Compound; Space group; Case; Theory; Remark; Result
m-ZrO2 (space group P21/c) with substitutional La at 6.25% of cation sites and H at 3.12% of anion sites; -; stress-free, one quasi-random Zr30La2O62H2 cell; r2SCAN meta-GGA; not checked against measurements; calculated bandgap energy (counting any defect levels) 4.2 eV
a shorted capacitor of polar (Pca21) ZrO2 (001) between Co-ended CoSi2(001) electrodes; -; 8 cation planes thick, fluorite-type CoSi2 strained to fit the film, abrupt single-domain model, polarization counted from cubic fluorite; r²SCAN+rVV10; not checked against measurements; Pz(film center)/Pz(bulk) 129 %
Pt (111), bare; -; "reaction MoCl5 → MoCl4* + Cl* at a full inhibitor layer of acetylacetone (enol) (bound by Hacac → C5H7O2* + ½ H2; 2.4 per nm²), 1.67 nm² cell, gas at 10 Pa"; transition-state theory on rev-vdW-DF2//r²SCAN+rVV10; "not checked against measurements; a higher saddle may lie on the way; a surface atom is drawn up, over an unknown barrier; an unconfirmed saddle; the inhibitors move aside, over an unknown barrier; with estimated vibrations"; common logarithm of the forward reaction rate coefficient (per second, from the adsorbed state) at 400 °C -2.2
gaseous SiF3(StBu); -; name: (tert-butanethiolato)trifluorosilane; ωB97M-V without VV10//ωB97X-D3(BJ); -; permanent dipole moment 3.25 D
Nb(CH3NCH2)(N(CH3)2)4 adsorbed on Si-terminated NbSi2(10-12); -; -; optB88-vdW//rev-vdW-DF2; the same calculation in rev-vdW-DF2 missed its lab check; formation energy w.r.t. Nb(s) + CH4(g) + NH3(g) + H2(g) 7.06 eV
Nb2O5 (amorphous); -; one Ar atom; transition-state theory on PBE0-D3(BJ) on r²SCAN+rVV10 geometries; "not checked against measurements; a learned potential made the glass; uncertain by an order of magnitude or more; a real film may be far more permeable; in some cells the top is approximate, as no saddle converged"; "common logarithm of the infinite-dilution permeability in mol m⁻¹ s⁻¹ Pa⁻¹ at T = 25 °C (median of 5 supercells) -53.8; common logarithm of the infinite-dilution permeability in mol m⁻¹ s⁻¹ Pa⁻¹ at T = 200 °C (median of 5 supercells) -39.2; common logarithm of the infinite-dilution permeability in mol m⁻¹ s⁻¹ Pa⁻¹ at T = 400 °C (median of 5 supercells) -31.7"
ordered Si0.5Ge0.5; F-43m; Si PKA, bonded to 4 Ge, 144-atom cell at 0 K, kicked along [0.27 -0.77 1], 48° from pointing at a bonded neighbour, on a line that passes 1.0 Å from the Si atom 3.8 Å ahead, one trajectory after a recoil of 11.9 eV; r²SCAN molecular dynamics; -; potential energy relative to the perfect crystal at 416.84 fs 8.89 eV
the gas-phase dissociative ionization e⁻ + TaOI → TaI + O⁺ + 2 e⁻; -; -; B2GP-PLYP-D3(BJ)//ωB97X-D3(BJ); "not checked against measurements; a ground state's spin is unsure"; thermochemical reaction threshold ΔE(0 K) 22.21 eV
gaseous Ru(C6H6)(C4H6); -; C4H6: butadiene; ωB97M-V//PBE0-D3(BJ); -; ground-state spin multiplicity 1
single gas-phase pair of neutral O and Hg atoms; -; lowest electronic state found, head-on collision, by centre-of-mass energy; scalar-relativistic Hartree-Fock; not checked against measurements; "distance of closest approach at 1 eV 1.956 angstrom; distance of closest approach at 3 eV 1.687 angstrom; distance of closest approach at 10 eV 1.415 angstrom; distance of closest approach at 30 eV 1.182 angstrom; distance of closest approach at 100 eV 0.929 angstrom; distance of closest approach at 300 eV 0.708 angstrom"
IGZO (InGaZnO4); P2/m; V_Ga-Si_Ga complex, Ga and Zn ordered in rows, charge -1, spin 1/2, about C1 symmetry, nucleus: O with 1 Ga at 1.89 Å and 1 Zn at 2.00 Å, with the most spin; HSE06 hybrid DFT; this charge is never the stable one; "¹⁷O A_iso -45.3 MHz; ¹⁷O dipolar hyperfine coupling T (A∥ = a_iso + 2T) -122 MHz; electric quadrupole interaction constant eQV_zz/h of O-17 -13.2 MHz; asymmetry parameter η 0.44; net spin within the atom's Voronoi cell 0.807 electrons; net s-electron spin within the atom's projector augmented-wave sphere 0.012 electrons"
HfO2 doped with 6.25% W (cation-site basis) in the polar orthorhombic Pca2_1 phase, with 3.12% cation vacancies (cation-site basis) as charge compensation; -; stress-free, one quasi-random Hf29W2O64 cell; r2SCAN meta-GGA; -; "average low-frequency dielectric constant at constant strain 24.0; static dielectric constant for E ∥ a (long axis), clamped cell 20.8; low-frequency dielectric constant along [010], clamped cell 24.4; ε33^S (static, polar axis c) 26.9"
the reaction CH3C(CH3)O* → CH3CCH3* + O* on Si-terminated C49-TiSi2(021) (axes a < c < b); -; -; rev-vdW-DF2; "not checked against measurements; the surface itself rearranges"; ΔrE for separately adsorbed species -0.58 eV
solid Pr(C5HMe4)3 (C5HMe4 has SMILES Cc1c(C)c(C)[cH-]c1C); -; molecular crystal, space group R-3, 2 formula units per primitive cell; r²SCAN+rVV10//rev-vdW-DF2; "the same calculation in rev-vdW-DF2 missed its lab check on differences between like compounds; melting and decomposition are ignored"; "log10(p_vap/Pa) at 25 °C -9.9; log10(p_vap/Pa) at 200 °C 0.1; log10(p_vap/Pa) at 250 °C 1.8; log10(p_vap/Pa) at 300 °C 3.1; sublimation temperature at 1 Torr vapor pressure 536 K"
cubic indium oxide; -; N_i, charge +1, spin 1, about C1 symmetry, nucleus: O with 4 In at 2.16 to 2.26 Å, 2.78 Å from the atom with the most spin; r²SCAN on HSE06 geometries; -; "electric quadrupole interaction constant eQV_zz/h of O-17 2.04 MHz; net spin within the atom's Voronoi cell 0.045 electrons"
indium gallium oxide (amorphous, 1 In per 2 Ga); -; "Ga atom (neighbours O at 1.82, 1.83 and 1.84 Å; nearest metal Ga at 2.99 Å; 1.98 Å from the defect) with the most spin in its sphere at an O vacancy (charge +1; the missing O was bonded to 3 Ga; nearest metals Ga at 2.0 Å, Ga at 2.1 Å, Ga at 2.4 Å, Ga at 2.8 Å and Ga at 3.3 Å)"; r2SCAN meta-GGA; "a learned potential made the glass; this form is never the stable one in HSE06"; "s-channel spin population in the atom's projector augmented-wave sphere 0.078 electrons; p contribution to the atom's net spin in its projector augmented-wave (PAW) sphere 0.085 electrons; d contribution to the atomic spin moment inside the PAW sphere 0.010 electrons"
F-covered amorphous Al2O3 (7.2 F atoms/nm²); -; reaction Al(Me2amd)2* + F* → Al vacancy + AlF(Me2amd)2(g) (Me2amd = N,N'-dimethylacetamidinate) at a top Al atom (originally bonded to 2 O and 2 F), 1.11 nm² cell; RPBE//r²SCAN+rVV10; "not checked against measurements; crowded by its periodic images; one patch of a glass that a learned potential made; the surface is metastable, as it has a lower form"; ΔE_des of the etch product 0.32 eV
YAgSi; P-62m; r2SCAN structure; r²SCAN + SOC; -; mean Fermi velocity vF 3.41 ×10⁵ m/s
Ti7Br16; Pnnm; -; RPBE//rev-vdW-DF2; "not checked against measurements; has imaginary modes; open d shells are described poorly without a U"; E_form (from solid Ti and Br₂ gas) -1.1 eV atom⁻¹
polar o-phase (Pca21) ZrO2 (100) film with 6 layers of metal ions and vacuum on both sides; -; polar axis c, with 2 HF taken up on each face per 26 Å² cell; PBEsol on r²SCAN+rVV10 geometries; "not checked against measurements; sensitive to the arrangement of H"; unsigned vacuum potential jump ΔV_vac between opposite faces 0.00 eV
β-Si3N4(0001) (NH2: 6.0 nm⁻², NH: 6.0 nm⁻²); -; band of the antisymmetric C-H stretch of CH3 bonded to Si (4 modes per cell) at the reacting site after the step N-H* + SiMe3(NMe2) → N-SiMe2(NMe2)* + CH4, 1.5 nm² cell; DFT (PBEsol); "not checked against measurements; the product may have lower forms"; out-of-plane IR intensity per cell 9.6 km/mol
reaction [Ga(H2O)6]³⁺ + CH4N2O ⇌ [Ga(CH4N2O)(H2O)5]³⁺ + H2O in aqueous solution; -; ligand, in any protonation state: urea; r²SCAN-D4/SMD//B3LYP-D4 with no outer waters; "the same calculation in ωB97M-V/SMD missed its lab check; the method's mean absolute error on like measurements is 8.8 log units"; log₁₀ K_bind (25 °C) 2.8
ordered Hf0.5Zr0.5O2; Pc; Al_Zr, polar orthorhombic phase, Hf and Zr in alternate (001) planes, charge 0, spin 1/2, about C1 symmetry, nucleus: O with 1 Al at 1.99 Å, 1 Zr at 2.04 Å and 1 Hf at 2.15 Å, 2.45 Å from the atom with the most spin; r²SCAN on HSE06 geometries; "a lower, rearranged state exists; in a test radical the isotropic part was over 25% off the all-electron value"; "¹⁷O A_iso -28.4 MHz; ¹⁷O dipolar hyperfine coupling T (A∥ = a_iso + 2T) -23.0 MHz"
Si(111) terminated with one H per outermost Si atom; -; etch step I(g) → I (on the site's own Ge), with the surface's Ge-I parted (the first reaction of I• near the Ge-Si back bond of (*Si)GeI3), 1.15 nm² cell; RPBE//r²SCAN+rVV10; "not checked against measurements; without the halogen atom's spin-orbit coupling"; "adsorption energy E_ads prior to reaction, with negative values for exothermic adsorption -0.22 eV; ΔE from the separated reactants to the product -0.21 eV"
scandium trialuminide (Al3Sc); Pm-3m; Si_Al; RPBE on r²SCAN geometries; not checked against measurements; Si impurity formation energy, referenced to bulk Si and bulk Al 0.35 eV
wurtzite AlN doped with 4.17% Y on the cation sites; -; stress-free, one quasi-random Al46Y2N48 cell, uniform polarization reversal through the layered hexagonal structure; DFT (PBEsol); "the same calculation in r2SCAN+rVV10 missed its lab check; real films switch at far lower fields"; "forward intrinsic coercive field (maximum-slope estimate from the switching path) 26.2 MV/cm; theoretical intrinsic coercivity from the steepest slope of the polarization-reversal path, backward 26.3 MV/cm"
Cl atom transfer from adsorbed SiCl3 to the Si-terminated Mo5Si3(110) surface, leaving SiCl2*; -; -; rev-vdW-DF2; not checked against measurements; ΔrE for separately adsorbed species -0.82 eV
α-germanium telluride; R3m; B_i; HSE06 hybrid DFT; "a lower state may be missing; spin-orbit coupling matters here, and is left out; this method missed its lab check"; "(2-/0) transition level above the valence band 0.28 eV; (2-/0) transition level below the conduction band 0.44 eV"
bare (110)-oriented tungsten surface; -; ordered monolayer of the alkyne C8H6 (R-C≡CH → RCC* + ½ H2, R = phenyl), 3.54 molecules per nm², 1 per cell; rev-vdW-DF2; "this kind of calculation missed its lab check; such tilts were far too large"; chain tilt with respect to the substrate normal 31 degrees
2H-molybdenum disulfide; -; Ba_Mo; HSE06 hybrid DFT; this charge state isn't settled; "d_min(Ba–S), q = -4 2.74 angstrom; magnitude of the Ba displacement from its lattice site for defect charge -4 0.12 angstrom"
Ru; P63/mmc; under a constant hydrostatic pressure of 4 GPa, in shear on (0001) along [1-100], other stresses relaxed, stress and strain counted from the hydrostatic state; r2SCAN meta-GGA; -; volumetric strain at a shear strain of 17.5% 1.4 %
h-boron nitride; -; H_i-H_i complex, at the measured lattice, charge -1, spin 1/2, about C2h symmetry, nucleus: H with 1 H at 0.97 Å and 1 B at 1.41 Å, part of the defect and with the most spin, mean of 2 alike; DD-PBE0 on HSE06 geometries; this charge is never the stable one; "¹H isotropic hyperfine coupling constant 300 MHz; axial component b of the ¹H hyperfine tensor (with A∥ = a + 2b) 20.3 MHz; net spin within the atom's Voronoi cell 0.207 electrons"